Simulation summary

## Al<sub>2</sub>GdSi<sub>2</sub> in P-3m1, Y<sub>Gd</sub> center, substitution level 1/6
PBEsol+U+SOC results
density of states within about 0.4 eV of the Fermi level: 0.317 states/eV per atom
net spin moment of the cell: 35.58 μB
largest spin moment on one atom: 6.886 μB
largest orbital moment on one atom, in size: 0.001 μB

## Zr<sub>2</sub>HfS<sub>4</sub>Se<sub>2</sub> in P3m1, vanadium-on-Hf substitution, substitution level 1/4
r2SCAN+D3(BJ) results
substitution energy: 2.8 eV

## Pd<sub>4</sub>CoFe in P4/mmm, (101) surface, film thickness 10.5 Å
GAM results
work function: 4.4 eV

## Cu<sub>11</sub>NiLa in P-1, neutral Ni<sub>Cu</sub> center (next to 12 Cu, 1 La and 1 Ni), 26-atom simulation cell
PBEsol results
density of states within about 0.4 eV of the Fermi level: 0.416 states/eV per atom

## RhBiS in P213, Pb substituting for Bi, 1 in 8
r2SCAN results
substitution energy: 0.5 eV

## In<sub>3</sub>Te<sub>4</sub> in R-3m, Bi<sub>In</sub> center (site 1 of 2), substitution level 1/12
r2SCAN+D3(BJ) results
density of states within about 0.4 eV of the Fermi level: 0.268 states/eV per atom

## Mo<sub>5</sub>W<sub>4</sub>Zr in P4/mmm, (101) surface, film thickness 12.4 Å
HISS results
work function: 3.9 eV

## RhCaN in P4/mmm, F<sub>N</sub> center, substitution level 1/8
r2SCAN results
substitution energy: -1.7 eV

## AlCuAg<sub>2</sub> in P4mm, (110) surface, film thickness 4.3 Å
r2SCAN results
work function: 4.5 eV

## stannite-type ZnCu<sub>2</sub>SiTe<sub>4</sub>, Sn<sub>Zn</sub> center, substitution level 1/4
r2SCAN results
lattice constant a: 6.078 Å
lattice constant c: 11.87 Å
mean distance from the doped site to its 4 nearest neighbours: 2.989 Å
change in volume per atom: 3.123 %

## Sb<sub>3</sub>AsSe<sub>6</sub> in P2<sub>1</sub>/m, isolated sheet, N = 2 layers
HISS results
calculated smallest direct gap: 1.081 eV

## monoclinic wolframite-type WCuO<sub>4</sub>, (001) surface, film thickness 7.5 Å
HSE06 results
remark: not the ground state
net magnetic moment: 0.2 μB per atom

## SnCd<sub>2</sub>SiO<sub>6</sub> in R3, neutral Va<sub>O</sub> center (next to 1 Si), 40-atom simulation cell
PBE0 results
calculated widest gap near the Fermi level: 2.913 eV
calculated gap between filled and empty levels: 2.913 eV

## Ir<sub>4</sub>Ta<sub>3</sub>ZrSi<sub>4</sub> in Pm, neutral Va<sub>Ir</sub> center (site 3 of 4), 24-atom simulation cell
r2SCAN results
mean outward shift of the defect site's first shell of neighbours: -0.133 Å
largest shift of a host atom: 0.145 Å

## monoclinic ordered Rb₁.₅K₀.₅ZnGe in #6, Cs_Rb (site 3 of 3), sublattice concentration 1/12
r2SCAN+rVV10 results
substitution energy: 0.0 eV

## IrSrSi in P4/nmm, neutral Si<sub>Ir</sub> center, 24-atom simulation cell
r2SCAN results
mean outward shift of the defect site's first shell of neighbours: 0.084 Å
largest shift of a host atom: 0.103 Å

## PtRh<sub>8</sub>, slab model of the (110) surface, ~11 Å thick ({100} of the parent cubic lattice), outermost Rh replaced by Ir
EV93 results
density of states within about 0.2 eV of the Fermi level: 1.349 states/eV per atom

## Sc8As3Se4 in C2/m, Al substituting for As (site 2 of 2), 1 in 6
mBEEF results
density of states within about 0.4 eV of the Fermi level: 0.463 states/eV per atom

## Sn<sub>8</sub>Ge<sub>2</sub>S<sub>9</sub>Se in P1, neutral Va<sub>Sn</sub> center (site 5 of 8), 40-atom simulation cell
PBEsol results
mean outward shift of the defect site's first shell of neighbours: 0.049 Å
largest shift of a host atom: 0.238 Å

## CsScS2 in R3m, N substituting for S (site 2 of 2), 1 in 14
PBEsol results
calculated widest gap near the Fermi level: 1.758 eV
calculated gap between filled and empty levels: 0.000 eV

## ZnCd<sub>4</sub>SSe<sub>4</sub> in Imm2
HSE06 results
calculated band gap: 1.7 eV

## ScMg<sub>4</sub>Ca<sub>3</sub> in P4/mmm
HSE06 results
remark: doubtful: it includes the strain energy of another functional's geometry
formation energy: 0.0 eV per atom

## GaScMg in P31m, Cd<sub>Ga</sub> center (next to 6 Mg and 3 Sc), substitution level 1/9
r2SCAN results
lattice constant a: 7.001 Å
lattice constant c: 4.267 Å
mean distance from the doped site to its 9 nearest neighbours: 2.857 Å
change in volume per atom: 1.198 %

## ReCsF<sub>6</sub> in R-3
PBEsol results
calculated widest gap near the Fermi level: 3.717 eV
calculated gap between filled and empty levels: 0.000 eV

## Fe<sub>4</sub>TaSc in F-43m, neutral N<sub>i</sub> center, 24-atom simulation cell
r2SCAN results
density of states within about 0.4 eV of the Fermi level: 0.572 states/eV per atom
spin polarisation near the Fermi level: -3.31 %
net spin moment of the cell: 28.96 μB
largest spin moment on one atom: 2.527 μB

## Si in P2<sub>1</sub>/m, (010) surface, 3.8 Å thick hydrogen-passivated film
HLE16 results
ionization potential: 7.0 eV

## TaIrZn2 in I-4m2, (100) surface, 6.3 Å film
r2SCAN+D3(BJ)+SOC results
surface energy: 2.5 J/m²

## Ni<sub>3</sub>Pt<sub>3</sub>Ti<sub>2</sub> in Pmmm
HSE03 results
density of states within about 0.4 eV of the Fermi level: 0.349 states/eV per atom

## ZnLaPO in P4/nmm, (100) surface, film thickness 10.0 Å
BEEF-vdW results
calculated band gap: 1.1 eV
experiment: bulk ZnLaPO (P4/nmm): band gap = 1.5 eV (approximate)

## Al<sub>3</sub>NiPt<sub>2</sub> in R3m, Ga<sub>Al</sub> center (site 1 of 3), substitution level 1/12
PBEsol results
density of states within about 0.4 eV of the Fermi level: 0.508 states/eV per atom

## rock salt KBr, (001) surface, film thickness 16.4 Å
SCAN results
electron affinity: 1.2 eV
experiment: KBr (Fm-3m): electron affinity = 0.8 eV

## ZnBeS<sub>2</sub> in Cm
HSE06 results
calculated band gap: 3.9 eV